Computed values

c-silicon, Al_Si–Pt_Si complex, M_tot = 1 μ_B at q = 0, M_tot = 0 μ_B at q = -1 by HISS (remark: the spin is unsure; such values missed their lab check) → relaxation energy (charge 0, from the geometry of charge -1) 0.18 eV, Huang Rhys factor (charge 0, from the geometry of charge -1) 12, effective phonon energy (charge 0, along the 0/-1 configuration coordinate) 15 meV, relaxation energy (charge -1, from the geometry of charge 0) 0.19 eV, Huang Rhys factor (charge -1, from the geometry of charge 0) 12, effective phonon energy (charge -1, along the 0/-1 configuration coordinate) 16 meV